Computed values

formula, symmetry, system, method, H-Y bond distance at the defect site [Å]
CaF2, Fm-3m, "Y on Ca's site next to interstitial H, charge 0, C4v symmetry", HSE06 at r2SCAN's lattice, 2.216